DFT results

crystal & symmetry & method & lowest zone-centre optic mode frequency (negative when imaginary) [cm⁻¹] \\
\hline
ZrHfSi & Ima2, #46 & r2SCAN & 110.8 \\
PtCo₃N & Pm-3m, #221 & PET-OMat-S (machine-learned potential) & 122.8 \\